r2SCAN-D4//ωB97X-D3(BJ) predicts that the gas-phase abstraction Sb(N(CH3)2)3 + CH3 → Sb(CH3NCH2)(N(CH3)2)2 + CH4 (remark: the same calculation in ωB97M-V missed its lab check on activation energies) has an enthalpy of the doublet transition state relative to the separated reactants at 298 K of 14.9 kJ mol⁻¹. r2SCAN+rVV10 predicts that the reaction N-H* + N-Ti(OiPr)3* → (N)2Ti(OiPr)2* + iPrOH (later ligand exchange; following N-H* + Ti(OiPr)4 → N-Ti(OiPr)3* + iPrOH; the grafted Ti is bonded to one NH of the surface) on β-Si3N4(0001) with 6.0 NH2 and 6.0 NH per nm² (1.50 nm² cell) (remark: this method missed its lab check on barriers; may be largely strain) has an energy barrier of 1.09 eV, an E(TS) − E(adsorbed products) of 0.22 eV and a largest energy rise from any state to any later state along the reaction coordinate, including product desorption of 1.53 eV. r2SCAN+rVV10 predicts that an isolated C adatom on Mo(211) (remark: not checked against measurements; the slab's magnetism may be an artefact) has an E<sub>ad</sub>, free-atom reference (negative for exothermic adsorption) of -7.509 eV. RPBE//r2SCAN+rVV10 predicts that the reaction O-AlEt(OH)* + H2O → O-Al(OH)2* + C2H6 (co-reactant's ligand exchange; following O-H* + AlEt3 → O-AlEt2* + C2H6 and then O-AlEt2* + H2O → O-AlEt(OH)* + C2H6; the grafted Al is bonded to one O and one OH of the surface) on (101) face of α-cristobalite (SiO<sub>2</sub>) bearing 4.9 single silanols (≡Si–OH) per square nanometre (1.63 nm² cell) (remark: r2SCAN+rVV10 missed its lab check on barriers) has an E<sub>act</sub> (adsorbed reactants → TS) of 1.46 eV, a barrier height measured from the separated reactants of 0.65 eV and an E(TS) − E(adsorbed products) of 2.06 eV. HSE06 on r2SCAN geometries predicts that a Zn atom (bonded to 5 O; 2.66 Å from the defect) at interstitial H (charge +1; as a hydroxyl; nearest metals Zn at 2.3 Å, Ga at 2.5 Å, Ga at 2.6 Å, Zn at 2.7 Å and Ga at 3.1 Å) in a-InGaZnO (In:Ga:Zn = 1:3:6) (remark: such values missed their lab check; a learned potential made the glass) has a nuclear quadrupole coupling constant C_Q of ⁶⁷Zn of 12.0 MHz. r2SCAN predicts that an O atom (bonded to 4 In; 3.20 Å from the defect) at interstitial H (charge -1; as a hydroxyl; nearest metals In at 2.5 Å, In at 2.6 Å, In at 2.8 Å, In at 2.8 Å and In at 3.0 Å) in amorphous In2O3 (remark: such values missed their lab check; a learned potential made the glass; it may ionize in a larger cell; metals trap two of the electrons, and in HSE06 such forms are almost never as stable as charge +1; includes a lasting rearrangement of the glass) has a ¹⁷O quadrupolar coupling constant C_Q of -2.23 MHz and an EFG asymmetry parameter η of 0.17. PBEsol gives the band of the rock of CH3 bonded to Si (mixed with the antisymmetric Si-C stretch of CH3 bonded to Si; the 3rd highest in wavenumber of 3 such; 2 modes per cell) at the reacting site after the step Si-H* + SiMe3Cl → Si-SiMe3* + HCl on hydrogen-terminated silicon (100)-(2×1) with one hydrogen atom at each end of every dimer (1.2 nm² cell) (remark: not checked against measurements; the product may have lower forms) an I<sub>IR</sub> per cell (E ⊥ surface) of 0.1 km/mol. r2SCAN predicts that an O atom (bonded to 2 Ga and 1 Zn; to 1 Ga and 3 Zn without the defect; 3.47 Å from the defect) at an O vacancy holding one H (charge +1; as H on metal; the missing O was bonded to 1 Ga and 3 Zn; nearest metals Zn at 1.7 Å, Zn at 2.3 Å, Zn at 2.5 Å, Zn at 2.6 Å and Ga at 3.3 Å) in a-GaZnO (Ga:Zn = 1:2) (remark: such values missed their lab check; a learned potential made the glass; includes a lasting rearrangement of the glass) has a ¹⁷O quadrupolar coupling constant C_Q of 2.46 MHz and an EFG asymmetry parameter η of 0.51. LAK on r2SCAN geometries gives an O atom (bonded to 1 In, 1 Ga and 1 Zn; to 2 In, 1 Ga and 1 Zn without the defect; 3.29 Å from the defect) at an O vacancy (charge 0; the missing O was bonded to 2 In and 1 Zn; nearest metals In at 1.9 Å, Zn at 2.3 Å, Zn at 2.6 Å, In at 2.7 Å and Zn at 3.2 Å) in a-InGaZnO (In:Ga:Zn = 2:1:2) (remark: such values missed their lab check; a learned potential made the glass; it may ionize in a larger cell) a ¹⁷O quadrupolar coupling constant C_Q of 4.78 MHz. optB86b-vdW on r2SCAN geometries predicts that indium impurity atoms dissolved in tetragonal IrO<sub>2</sub> (space group No. 136) (rich limits set by the pure elements or spontaneous vacancies, ignoring other compounds) (remark: the same calculation in r2SCAN missed its lab check) has an activation energy for Ir-vacancy-mediated diffusion at equilibrium under Ir-rich conditions, referenced to the most stable site of 7.53 eV and an equilibrium activation energy Q for diffusion via Ir vacancies in the O-rich limit, measured from its lowest-energy site of 4.69 eV. r2SCAN+rVV10 predicts that a single Pt adatom on monolayer h-BN (remark: this method missed its lab check on metal adatoms) has an E<sub>ad</sub>, free-atom reference (negative for exothermic adsorption) of -1.706 eV. RPBE on r2SCAN geometries predicts that Y diffusing by the vacancy mechanism in cubic RuSi (space group No. 221) (on Si's site, paired with a vacancy of Si) (remark: the same calculation in r2SCAN missed its lab check) has an activation energy of diffusion at a fixed vacancy concentration of 2.29 eV.